At the r²SCAN+D3(BJ) level, rhombohedral CsLi2AsBr6 (R-3) shows a lowest zone-centre optic mode frequency (negative when imaginary) of 34.13 cm^-1, an ε_∞ (isotropic average) of 3.330, a directionally averaged long-wavelength refractive index of 1.825 and a linear birefringence (e-ray index minus o-ray index) of -0.215.
At the SevenNet-0 (machine-learned potential) level, orthorhombic TaRu4Al3 (Pmmm) shows a heat of formation of -0.70 eV per atom.